Computed values

zirconium ditelluride (P-3m1), ultrathin sheet, 2L | LDA | cleavage energy 0.37 J/m2
CuSnO2 (P4mm), sheet, 3 layers | LDA (remark: doubtful) | cleavage energy 0.46 J/m2